AM05 run on BaCu2FeS4 [I-42m] finished: density of states within about 0.2 eV of the Fermi level = 0.493 states/eV per atom, spin polarisation near the Fermi level = 67.06 %, largest spin moment on one atom = 3.231 μB